r2SCAN + Boltzmann transport with electron-phonon scattering predicts that copper (remark: this method missed its lab check on Hall coefficients for a constant mean free path) has an ordinary low-field Hall coefficient R_H at 295 K (negative for electrons) of -0.399 ×10⁻¹⁰ m³/C and a Hall mobility limited by electron-phonon scattering at T = 295 K of 24 cm² V⁻¹ s⁻¹. RPBE + Boltzmann transport with electron-phonon scattering predicts that InIrLi2 (F-43m, no. 216) (remark: the same calculation in r2SCAN missed its lab check on Hall coefficients for a constant mean free path) has an ordinary low-field Hall coefficient R_H at 295 K (negative for electrons) of 1.26 ×10⁻¹⁰ m³/C and a Hall mobility limited by electron-phonon scattering at T = 295 K of 15 cm² V⁻¹ s⁻¹. r2SCAN + spin-orbit coupling + Boltzmann transport with a constant relaxation time predicts that La4Si4I3 (C2/m) (r2SCAN structure, axes b < c < a) (remark: the same calculation in r2SCAN missed its lab check on Hall coefficients for a constant mean free path; without dispersion, so weakly bound layers or chains may lie too far apart; may not be converged; so anisotropic that a polycrystal's value can lie far from the mean; numerically unsure, as it hardly conducts in one direction) has an ordinary Hall coefficient R_0 in the weak-field limit at 295 K, averaged over directions (negative for electron-like carriers) of 2.66 ×10⁻¹⁰ m³/C. r2SCAN + Boltzmann transport with a constant relaxation time predicts that LaPd2Al3 (P6/mmm) (r2SCAN structure) (remark: this method missed its lab check on Hall coefficients for a constant mean free path) has an ordinary Hall coefficient R_0 at 295 K in a weak field parallel to a (negative for electron-like carriers) of 0.011 ×10⁻¹⁰ m³/C, a R_H (ordinary, B → 0, B ∥ c, T = 295 K, negative if electron-like) of 1.08 ×10⁻¹⁰ m³/C and an ordinary Hall coefficient R_0 in the weak-field limit at 295 K, averaged over directions (negative for electron-like carriers) of 0.366 ×10⁻¹⁰ m³/C. PBEsol + Boltzmann transport with a constant relaxation time predicts that GaCuHf (P63/mmc, no. 194) (r2SCAN structure) (remark: the same calculation in r2SCAN missed its lab check on Hall coefficients for a constant mean free path; the lattice has imaginary phonons at 295 K in one or more functionals) has an ordinary Hall coefficient R_0 at 295 K in a weak field parallel to a (negative for electron-like carriers) of 0.211 ×10⁻¹⁰ m³/C, a R_H (ordinary, B → 0, B ∥ c, T = 295 K, negative if electron-like) of 5.25 ×10⁻¹⁰ m³/C and an ordinary Hall coefficient R_0 in the weak-field limit at 295 K, averaged over directions (negative for electron-like carriers) of 1.89 ×10⁻¹⁰ m³/C. r2SCAN + Boltzmann transport with a constant relaxation time predicts that Zn3Ni2Si (Fd-3m, no. 227) (r2SCAN structure) (remark: this method missed its lab check on Hall coefficients for a constant mean free path) has an ordinary low-field Hall coefficient R_H at 295 K (negative for electrons) of 1.66 ×10⁻¹⁰ m³/C. LAK + Boltzmann transport with a constant relaxation time gives IrTiSi (Pnma, no. 62) (r2SCAN structure, axes b < a < c) (remark: the same calculation in r2SCAN missed its lab check on Hall coefficients for a constant mean free path; a component's sign depends on the scattering that is assumed) an ordinary Hall coefficient R_0 at 295 K in a weak field parallel to a (negative for electron-like carriers) of -1.50 ×10⁻¹⁰ m³/C, an ordinary low-field Hall coefficient R_H for B ∥ b at 295 K (negative for electrons) of -1.67 ×10⁻¹⁰ m³/C, a R_H (ordinary, B → 0, B ∥ c, T = 295 K, negative if electron-like) of -1.15 ×10⁻¹⁰ m³/C and an ordinary Hall coefficient R_0 in the weak-field limit at 295 K, averaged over directions (negative for electron-like carriers) of -1.44 ×10⁻¹⁰ m³/C. r2SCAN + Boltzmann transport with a constant relaxation time predicts that CrB-type zirconium monosilicide (r2SCAN structure, axes c < a < b) (remark: this method missed its lab check on Hall coefficients for a constant mean free path; a component's sign depends on the scattering that is assumed) has an ordinary Hall coefficient R_0 at 295 K in a weak field parallel to a (negative for electron-like carriers) of -10.5 ×10⁻¹⁰ m³/C, an ordinary low-field Hall coefficient R_H for B ∥ b at 295 K (negative for electrons) of -2.04 ×10⁻¹⁰ m³/C, a R_H (ordinary, B → 0, B ∥ c, T = 295 K, negative if electron-like) of -20.7 ×10⁻¹⁰ m³/C and an ordinary Hall coefficient R_0 in the weak-field limit at 295 K, averaged over directions (negative for electron-like carriers) of -11.1 ×10⁻¹⁰ m³/C. HSE06 + Boltzmann transport with a constant mean free path gives Ni2TiSn (Fm-3m) (r2SCAN structure) (remark: the same calculation in r2SCAN missed its lab check; the lattice has imaginary phonons at 295 K in one or more functionals) an ordinary low-field Hall coefficient R_H at 295 K (negative for electrons) of 3.48 ×10⁻¹⁰ m³/C. PBEsol + Boltzmann transport with a constant mean free path predicts that Sn7Ir3 (Im-3m, no. 229) (r2SCAN structure) (remark: the same calculation in r2SCAN missed its lab check) has an ordinary low-field Hall coefficient R_H at 295 K (negative for electrons) of 70.7 ×10⁻¹⁰ m³/C. LAK + Boltzmann transport with a constant relaxation time gives C14 Laves phase Zn2Mg (r2SCAN structure) (remark: the same calculation in r2SCAN missed its lab check on Hall coefficients for a constant mean free path; a component's sign depends on the scattering that is assumed) an ordinary Hall coefficient R_0 at 295 K in a weak field parallel to a (negative for electron-like carriers) of 10.2 ×10⁻¹⁰ m³/C, a R_H (ordinary, B → 0, B ∥ c, T = 295 K, negative if electron-like) of 4.22 ×10⁻¹⁰ m³/C and an ordinary Hall coefficient R_0 in the weak-field limit at 295 K, averaged over directions (negative for electron-like carriers) of 8.18 ×10⁻¹⁰ m³/C. r2SCAN + Boltzmann transport with a constant mean free path predicts that CuNi2Ti (Pmmn, no. 59) (r2SCAN structure, axes a < c < b) (remark: this method missed its lab check; so anisotropic that a polycrystal's value can lie far from the mean) has an ordinary Hall coefficient R_0 at 295 K in a weak field parallel to a (negative for electron-like carriers) of 2.03 ×10⁻¹⁰ m³/C, an ordinary low-field Hall coefficient R_H for B ∥ b at 295 K (negative for electrons) of -0.351 ×10⁻¹⁰ m³/C, a R_H (ordinary, B → 0, B ∥ c, T = 295 K, negative if electron-like) of 0.831 ×10⁻¹⁰ m³/C and an ordinary Hall coefficient R_0 in the weak-field limit at 295 K, averaged over directions (negative for electron-like carriers) of 0.838 ×10⁻¹⁰ m³/C.